{"compound": "tetragonal rutile tin dioxide", "system": "+2.4% strain applied along the [001] axis", "expt.": "unstrained SnO2 (P42/mnm): band gap 3.6 eV (bulk)", "method": "HSE06", "calculated E_gap [eV]": 2.62}